Simulation summary

1. amorphous mixed oxide of indium, gallium and zinc in the atomic proportions 1:1:4, Zn atom (bonded to 4 O; 3.47 Å from the defect) at an O vacancy (charge +2; the missing O was bonded to 1 In, 1 Ga and 1 Zn; nearest metals In at 2.2 Å, Zn at 2.3 Å, Ga at 2.8 Å, Zn at 3.1 Å and Zn at 3.4 Å): HSE06 on r2SCAN geometries (remark: such values missed their lab check; a learned potential made the glass) C_Q (e²qQ/h) of ⁶⁷Zn 25.4 MHz